Compound, Symmetry, Case, Functional, Remark, Result
trigonal Ca2YO3, "P-3m1, trigonal", -, MACE-MPA-0 (machine-learned potential), -, C44 61.42 GPa; Poisson's ratio from the Hill-averaged bulk and shear moduli 0.246; longitudinal sound speed in the polycrystalline material 6.867 km s⁻¹; polycrystalline shear wave velocity 3.985 km s⁻¹; Debye temperature from elastic constants 539.2 K
tetragonal CrPt4Ni3, "I4/mmm, tetragonal", -, r2SCAN, doubtful, GH 103.8 GPa; modulus of elasticity (Hill average) 269.4 GPa; C11 329.1 GPa; C12 183.1 GPa; C13 168.2 GPa; C33 310.2 GPa
tetragonal Ba2Pt2Pd2P3, "I-4m2, tetragonal", -, r2SCAN+D3(BJ)-ATM, -, volume 20.1 Å3/atom
cubic Sr2LuFeO6, "Fm-3m, cubic", -1% equibiaxial strain in (001), HSE06, not the ground state, max. atomic spin moment ms 2.806 μB
orthorhombic La6GeSb2, "Amm2, orthorhombic", -, mBEEF, -, electronic DOS in a window of about ±0.2 eV centered on the Fermi energy 1.049 states/eV per atom
orthorhombic SmYCo, "Immm, orthorhombic", -1% equibiaxial strain in (100), PBEsol, doubtful, electronic DOS in a window of about ±0.2 eV centered on the Fermi energy 3.623 states/eV per atom; electron spin polarization in an energy window around EF 78.08 %; max. atomic spin moment ms 5.536 μB; elastic strain energy 1.026 meV atom⁻¹; average of the two in-plane principal stresses (tension taken as positive) -0.631 GPa
CsCrSb2S7, C2, spins 120° spiral, PBEsol+U, -, magnetic moment 0.00 Bohr magnetons per atom
CaScSb2, I4/mmm, "+3.6% biaxial strain in the (001) plane, other dimensions held", LDA, -, electronic DOS in a window of about ±0.2 eV centered on the Fermi energy 0.703 states/eV per atom; elastic strain energy 21.66 meV atom⁻¹; average of the two in-plane principal stresses (tension taken as positive) 3.392 GPa
tetragonal CoNi2Pd, "P4/mmm, tetragonal", -, WC, -, orbital magnetic moment of the most magnetic element 0.091 μB
cubic H8N2ClF, "F-43m, cubic", 2.5 GPa, HSE06, -, volume 7.4 Å3/atom
tetragonal Sc5RuPd4, "P4/mmm, tetragonal", -, PBEsol, without LO-TO splitting, highest phonon wavenumber at q = 0 (without LO–TO splitting) 308 cm⁻¹
triclinic HgGaCl4, "P-1, triclinic", -, CHGNet 0.3.0+D3(BJ) (machine-learned potential), -, volume 27.0 Å3/atom
orthorhombic Cs3AgH4, "Imm2, orthorhombic", -, HSE06, -, calculated Eg^dir 3.173 eV
monoclinic CdGePAs, "Pc, monoclinic", -, PET-OMAD-S (machine-learned potential), -, formation energy -0.07 eV per atom
CsCdCO3F, P-6m2, -, PBEsol+D3(BJ), -, formation energy -1.82 eV per atom
tetragonal SnGeSi4N8, "I-4, tetragonal", -, PBEsol, -, volume 10.8 Å3/atom